Calculated properties

## tetragonal AsBSi2 [I-42d], at 300 K
r2SCAN meta-GGA results
frequency below which heat is carried in 100 nm grains (50%): 129 cm-1
frequency below which heat is carried in 100 nm grains (90%): 271 cm-1

## tetragonal GeMnO6Sn [P42nm], at 300 K
r2SCAN+U results
frequency below which heat is carried in 100 nm grains (50%): 129 cm-1
frequency below which heat is carried in 100 nm grains (90%): 275 cm-1

## monoclinic F5InMg [C2/c], at 300 K
r2SCAN meta-GGA results
frequency below which heat is carried in 100 nm grains (50%): 77 cm-1
frequency below which heat is carried in 100 nm grains (90%): 297 cm-1

## pyrite-type ruthenium ditelluride, at 300 K
r2SCAN meta-GGA results
frequency below which heat is carried in 100 nm grains (50%): 96 cm-1
frequency below which heat is carried in 100 nm grains (90%): 169 cm-1

## orthorhombic thulium orthoferrite [Pnma], at 600 K
r2SCAN+U results
frequency below which heat is carried in 100 nm grains (50%): 76 cm-1
frequency below which heat is carried in 100 nm grains (90%): 354 cm-1

## triclinic barium zinc pyrophosphate [P-1], at 600 K
r2SCAN meta-GGA results
frequency below which heat is carried in 100 nm grains (50%): 56 cm-1
frequency below which heat is carried in 100 nm grains (90%): 928 cm-1

## orthorhombic F3ORu [P212121], at 300 K
r2SCAN meta-GGA results
frequency below which heat is carried in 100 nm grains (50%): 68 cm-1
frequency below which heat is carried in 100 nm grains (90%): 280 cm-1

## rhombohedral AlC2KO6 [R-3], at 600 K
r2SCAN meta-GGA results
frequency below which heat is carried in 100 nm grains (50%): 99 cm-1
frequency below which heat is carried in 100 nm grains (90%): 345 cm-1